First-principles data

hybrid DFT (HSE06) run on diamond cubic Si (space group Fd-3m), Sn on Si's site next to Zn on Si's site, in its lowest form at each charge (remark: the spin is unsure) finished: hydrostatic strain-induced shift in formation energy for charge state q = 0 at ΔV/V = -1.5% = 119 meV, hydrostatic strain-induced shift in formation energy for charge state q = 0 at ΔV/V = +1.5% = -120 meV, change in defect formation energy at -2% biaxial strain in the (001) plane, most favorable orientation, charge state 0 = 16 meV, change in defect formation energy at +2% biaxial strain in the (001) plane, most favorable orientation, charge state 0 = -315 meV, change in defect formation energy at -1% strain under uniaxial stress along [110] for charge state 0, most favorable orientation = -66 meV, change in defect formation energy at +1% strain under uniaxial stress along [110] for charge state 0, most favorable orientation = -103 meV
hybrid DFT (HSE06) run on 4H-SiC (space group P63mc), F on C's site next to Ge on Si's site, in its lowest form at each charge (remark: not checked against measurements) finished: ΔEf (q = +1, EF = E_VBM) at a hydrostatic volume change ΔV/V0 = -1.5% = 144 meV, ΔEf (q = +1, EF = E_VBM) at a hydrostatic volume change ΔV/V0 = +1.5% = -145 meV, change in defect formation energy at -2% biaxial strain in the (001) plane for charge state +1, with the Fermi level at the VBM = 231 meV, change in defect formation energy at +2% biaxial strain in the (001) plane for charge state +1, with the Fermi level at the VBM = -208 meV, E_form(ε = -1%) − E_form(ε = 0), uniaxial σ ∥ [100], q = +1, EF = EV, lowest-energy orientation = -19 meV, E_form(ε = +1%) − E_form(ε = 0), uniaxial σ ∥ [100], q = +1, EF = EV, lowest-energy orientation = -80 meV